an independent-particle absorption spectrum (r²SCAN+rVV10, shifted to HSE06's gap) predicts that ScAgRb<sub>2</sub>Cl<sub>6</sub> (Fm-3m) has a birefringence at 589 nm of 0.000, a refractive index at 589 nm of 1.80 and a theoretical height of the onset of absorption above the band gap of 0.00 eV.
r²SCAN+rVV10 predicts that SnN<sub>2</sub>H<sub>6</sub>Br<sub>2</sub> (C2) has a formation energy of -0.55 eV per atom.
DFT-r2SCAN predicts that CoCuO<sub>2</sub> delafossite (temperature: 300) has a share of the heat-carrying phonons' scattering that is by four-phonon collisions at 300 K by the Boltzmann equation in r2SCAN of 12 % and a free path beyond which half of the heat is carried at 300 K by the Boltzmann equation in r2SCAN of 138.4 nm.
vdW-DF-cx predicts that delafossite copper aluminum oxide (R-3m) has a formation energy of -2.18 eV per atom.
r²SCAN+rVV10 gives Al<sub>2</sub>Ir<sub>2</sub>Mg (I4/mmm) a net magnetic moment of 0.00 μB per atom.
r²SCAN+rVV10 gives GaCuCl<sub>4</sub> (P-42c) a lowest optical vibration at Γ of 50 cm⁻¹ and a highest vibration at Γ, with the longitudinal shift of 387 cm⁻¹.
r²SCAN+rVV10 gives Na2LiI5 (P-3m1) a density of 4.01 g/cm³, an energy above competing phases of 44 meV/atom and a cohesive energy of 2.43 eV/atom.
a calculation of effective masses (r²SCAN on HSE06's structure, without spin-orbit coupling) predicts that LaCsO<sub>2</sub> (P6<sub>3</sub>/mmc) has a distance from the holes' edge to the other spin's of 0.00 eV.
a calculation of effective masses (r²SCAN on HSE06's structure, without spin-orbit coupling) predicts that YSbSiO6 (P312) has a hole mass in the lightest direction of 3.04 mₑ, a hole mass in the heaviest direction of 7.16 mₑ, a holes' distance to the next band at their edge of 0.20 eV, an electrons' least distance to the next band, among the states near their edge of 2.18 eV and a holes' least distance to the next band, among the states near their edge of 0.03 eV.
DFT-r2SCAN gives strontium hydride (Fm-3m) (temperature: 300, carriers: holes, doping: 19) a mobility of holes at 300 K by AMSET along the second-best axis of 1144 cm²/(V s), a share of polar phonons in the pure crystal's scattering of holes at 300 K of 99 %, a mobility with 10¹⁹ holes per cm³ at 300 K by AMSET of 168 cm²/(V s), a conductivity with 10¹⁹ holes per cm³ at 300 K by AMSET of 268 S/cm, a peak figure of merit with holes at 300 K for an assumed lattice of 0.27 and a holes' deformation potential of 0.1 eV.
r²SCAN+rVV10 predicts that T-La2CuO4 (I4/mmm) has a density of 7.22 g/cm³, an energy above competing phases of 17 meV/atom and a cohesive energy of 6.34 eV/atom. Experimentally, La2CuO4 (Cmce) has a density of 7.03 g/cm³ (single crystal, annealed in N2).
DFT-r2SCAN predicts that Al<sub>2</sub>Li<sub>3</sub> (R-3m) has a net magnetic moment of 0.00 μB per atom.
DFT-r2SCAN gives Tl2FeIF4 (P4/mmm) (remark: or more) a mean electron effective mass of 50.00 electron masses.
r²SCAN+rVV10 gives CuZnAsSe4 (I-4) a density of 5.45 g/cm³, an energy above competing phases of 52 meV/atom and a cohesive energy of 3.10 eV/atom.
HSE06+D3 gives BiBaK (Pnma) a theoretical least direct gap of 1.03 eV and a density of 5.38 g/cm³.
r²SCAN+rVV10 predicts that H2 La1 Pd1 Sn1 (P6₃/mmc, No. 194) has a density of 7.71 g/cm³, an energy above competing phases of 5 meV/atom, a cohesive energy of 4.10 eV/atom and a states at Fermi level of 0.27 per eV per atom.
DFT-r2SCAN gives CaSiF6 (R3) a formation energy of -3.70 eV per atom. When CaSiF6 (tetragonal) is measured, the formation enthalpy is -3.659 eV/atom (298.15 K).
anisotropic Eliashberg theory in r²SCAN gives TcTi<sub>4</sub> (I4/m) a superconducting temperature by anisotropic Eliashberg theory in r2SCAN of 9.1 K.
a calculation of effective masses (r²SCAN on HSE06's structure, without spin-orbit coupling) gives AlSr<sub>2</sub>SbO<sub>6</sub> (R3) a mean hole mass of 3.58 mₑ, a density-of-states mass of the electrons of 0.45 mₑ, an electron mass in the lightest direction of 0.40 mₑ, an electron mass in the heaviest direction of 0.59 mₑ, an electrons' distance to the next band at their edge of 3.02 eV and a density-of-states mass of the holes of 13.03 mₑ.
DFT-HSE06 gives Cs2MgCl4 (Pnma) a theoretical least direct gap of 6.52 eV.
Boltzmann equation in PET-OMat, on a structure that the potential relaxed and DFT didn't predicts that barium hexafluoronickelate(IV) (R-3) (temperature: 300) has a mean lattice thermal conductivity at 300 K by the Boltzmann equation in a learned potential of 1.82 W/(m K), a lattice thermal conductivity in its best direction at 300 K by the Boltzmann equation in a learned potential of 2.65 W/(m K), a lattice thermal conductivity in its worst direction at 300 K by the Boltzmann equation in a learned potential of 1.41 W/(m K), a ratio of the best direction's lattice thermal conductivity to the worst's at 300 K by the Boltzmann equation in a learned potential of 1.88, a mean lattice thermal conductivity with one isotope of each element at 300 K by the Boltzmann equation in a learned potential of 1.84 W/(m K) and a mean width of the phonons, as a share of their frequency, at 300 K by the Boltzmann equation in a learned potential of 3.1 %.
optB86b-vdW predicts that SnI<sub>2</sub>Cl<sub>6</sub> (C2/m) has a net magnetic moment of 0.00 μB per atom.
DFT-HSE06 gives alpha-germanium selenide (Pnma) a theoretical band gap of 1.36 eV. Measurements on it find a band gap of 1.08 eV (indirect).
DFT-r2SCAN gives SrUO4 (Cmmm) a volume of 16.4 Å³ per atom.